## Na$_{3}$NdBr$_{6}$ (10-17) (R3, No. 146)
r2SCAN+rVV10 results
γ$_{surf}$: 0.3 J/m2

## Mg$_{2}$CdO$_{3}$ (Cmc2$_{1}$, No. 36), temperature: 300, mass of: Cd, mass: 24.3
Boltzmann equation in r2SCAN, with Cd's mass set to 24.3 results
r2SCAN Boltzmann-transport lattice thermal conductivity κ$_{lat}$ at room temperature, averaged over x, y and z, with the mass of one element artificially changed: 35.26 W/(m K)
r2SCAN Boltzmann-transport lattice thermal conductivity κ$_{l}$ along the best-conducting direction at room temperature after mass substitution on one element: 42.44 W/(m K)
lattice thermal conductivity along the least conductive direction at room temperature (BTE, r2SCAN, one element's atomic mass modified): 29.94 W/(m K)
ratio of maximum to minimum directional lattice thermal conductivity at room temperature from the Boltzmann transport equation with r2SCAN and an altered atomic mass for one element: 1.42
direction-averaged κ$_{L}$ at room temperature without isotope scattering (r2SCAN phonon BTE, modified atomic mass for one element): 36.62 W/(m K)
r²SCAN BTE mode-averaged phonon linewidth normalized by frequency at room temperature with mass substitution on one element: 0.65 %

## Cs2ZnSnTe4 (I-42m)
Boltzmann equation in the hybrid HSE06 results
proportion of lattice thermal conductivity due to interband phonon tunnelling at room temperature (Boltzmann transport, HSE06): 10.71 %
HSE06 Boltzmann-transport lattice thermal conductivity anisotropy (highest/lowest direction) at room temperature: 3.99
lattice contribution to the thermal conductivity at room temperature, minimized over direction (Boltzmann equation, HSE06 hybrid functional): 0.38 W/(m K)
average phonon linewidth as a percentage of frequency at room temperature from a BTE calculation at the HSE06 level: 3.93 %
direction-averaged lattice thermal conductivity κ$_{lat}$ at room temperature from the HSE06 phonon BTE: 0.75 W/(m K)
κ$_{l}$,avg (HSE06, T = 300 K, grain size 20 nm): 0.506 W/(m K)

## Li2HgGeO4 (I-42m)
r2SCAN+rVV10 results
lattice contribution to the thermal conductivity along a at room temperature (Boltzmann transport, r2SCAN functional): 4.60 W/(m K)
r2SCAN lattice thermal conductivity κ$_{L}$ in the b direction at room temperature from the phonon Boltzmann equation: 4.60 W/(m K)
κ$_{L}$,c(300 K) from DFT (r2SCAN) + phonon BTE: 3.53 W/(m K)
Λ at κ$_{cum}$/κ$_{L}$ = 0.5 (r2SCAN phonon BTE, 300 K): 12.7 nm
average LTC at room temperature excluding isotope scattering, from r2SCAN Boltzmann transport calculations: 4.31 W/(m K)
four-phonon contribution to the total scattering rate of heat-carrying phonons at room temperature (BTE, r2SCAN): 17.3 %

## YMgCu$_{4}$ (F-43m, No. 216)
isotropic Eliashberg theory in r2SCAN results
superconducting transition temperature from isotropic Eliashberg theory: 0.0 K

## Tl$_{2}$CdGeTe$_{4}$ (I-42m, No. 121)
r2SCAN with independent particles and HSE06's gap, at long wavelengths results
Δn(ω→0) in the IPA: 0.101
n(0) (IPA): 3.28

## Zn$_{3}$BeS$_{4}$ (R3m, No. 160)
HSE06 results
calculated VBM–CBM gap: 3.9 eV

## Ta$_{4}$MoC$_{4}$ (I4/m, No. 87)
r²SCAN results
E$_{p}$,mid/E$_{p}$,max of the three principal plasma energies: 1
solar absorptance of a flat surface: 43 %
T$_{vis}$ (daylight, 10 nm thick film): 21 %
−Re(ε)/Im(ε) at a wavelength of 633 nm: 0.00
reflectance at 633 nm: 55 %
difference in %R between polarizations (λ = 633 nm): 6 points

## AgCoF$_{6}$ (P-1, No. 2)
B3LYP results
formation energy per atom: -1.7 eV atom⁻¹

## CaNiZn (P-62m), (21-30) surface, no spin
r²SCAN results
γ$_{surf}$: 1.0 J/m2

## CuCd3InS5 (P1)
r²SCAN results
formation energy per atom: -0.7 eV atom⁻¹

## RhAuBi$_{2}$ (P-3m1, No. 164)
r²SCAN results
magnetization M: 0.0 μB/atom